Simulation summary

Calculations on a Se_S center (5-fold site) in BaLaAgS3 (Cmcm) (1 in 18) with r2SCAN yield a lattice constant a of 4.267 Å, a lattice constant b of 13.83 Å, a lattice constant c of 10.81 Å, a mean distance from the doped site to its nearest neighbour of 2.626 Å and a change in volume per atom of 0.536 %.

Calculations on a neutral P interstitial in La3PSe2 (C2/m) (36-atom cell, from the pure elements) with PBEsol yield a formation energy of 1.6 eV.

Calculations on Ta2Nb4As3P3 (Cm) with HSE06 yield a density of states within about 0.4 eV of the Fermi level of 0.170 states/eV per atom.

With PBEsol+DMFT, we obtain for MgZnMo2N4 (P-3m1) a largest lasting moment of a d shell in the paramagnet of 0.046 μB and a largest instantaneous moment of a d shell of 1.654 μB.

With r2SCAN+rVV10, we obtain for a neutral Mn-on-Fe antisite in Sr2MnFeO6 (P4/mmm) (40-atom cell) a density of states within about 0.4 eV of the Fermi level of 0.150 states/eV per atom, a spin polarisation near the Fermi level of 34.39 %, a net spin moment of the cell of 27 μB and a largest spin moment on one atom of 3.268 μB.

With rMS-RPBEl, we obtain for LaIrNi2(11-20) (R3m) (6.3 Å film) a density of states within about 0.2 eV of the Fermi level of 0.933 states/eV per atom.

Calculations on the (100) surface of MgCdSSe (Pmn21) (10.4 Å film) with MGGAC yield an electron affinity of 3.4 eV.

With TM, we obtain for TiPt5(100) (Cmmm) (9.7 Å film) a density of states within about 0.2 eV of the Fermi level of 0.791 states/eV per atom.

Calculations on a (10-10)-oriented film of Y3Sb2Te (about 11 Å thick ({211} on the underlying cubic axes), with Sc for the outermost Y) with HSE06 yield a density of states within about 0.2 eV of the Fermi level of 0.494 states/eV per atom.

With PBEsol, we obtain for Pb7S5Se2 (P-1) (remark: doubtful: it relaxed to a cell whose proportions differ from the given one's by over 8%) a theoretical band gap of 0.2 eV.

With r2SCAN, we obtain for Rh8In (I4/mmm) a density of states within about 0.2 eV of the Fermi level of 1.557 states/eV per atom.

Calculations on Si substituting for Ga (12-fold site) in Y4PtGa12 (Im-3m) (1 in 24) with r2SCAN (remark: doubtful) yield a substitution energy of 0.5 eV.

Calculations on Fe5CoPd2Pt2 (Pmm2) with HSE06 yield a magnetic moment of 2.0 μB per atom.

With r2SCAN, we obtain for a Sb_Te center in Ti3S5Te (P3m1) (1 in 4) (remark: doubtful: it includes the strain energy of another functional's geometry) a substitution energy of 0.9 eV.

Calculations on HfPt8(100) (I4/mmm) (16.8 Å film) with vdW-DF2 yield a work function of 5.6 eV.

Calculations on a Bi_Ti center in delta′-Ti2N (1 in 20) with r2SCAN-L yield a density of states within about 0.4 eV of the Fermi level of 0.591 states/eV per atom.